Calculated properties

PBEsol on HSE06 geometries run on hafnium(IV) oxide in Pca21, substitutional Si on the Hf site adjacent to substitutional Ti on the Hf site (Si_Hf–Ti_Hf), charge -3, spin 3/2, about C1 symmetry, nucleus: O with 3 Hf at 2.07 to 2.18 Å, 4.56 Å from the atom with the most spin (remark: a state with opposed spins is lower; the ground state is unsure; the electron may be partly the host's own) finished: isotropic ¹⁷O hyperfine coupling a = -7.11 MHz, axial ¹⁷O hyperfine coupling b (A∥ = a + 2b) = -0.99 MHz, quadrupole coupling eQVzz/h of ¹⁷O = 1.37 MHz, net spin on the atom (in its Voronoi cell) = 0.034 electrons